crystal, case, functional, remark, quadrupole coupling C_Q of ¹⁷O [MHz]
amorphous InGaZnO4, "O atom (bonded to 2 Ga and 2 Zn; 3.41 Å from the defect) at an O vacancy holding one H (charge +1; as H on metal; the missing O was bonded to 2 Ga and 1 Zn; nearest metals Zn at 2.2 Å, Ga at 2.2 Å, Ga at 2.4 Å, Zn at 2.8 Å and Ga at 3.2 Å)", LAK on r2SCAN geometries, such values missed their lab check; a learned potential made the glass, 3.04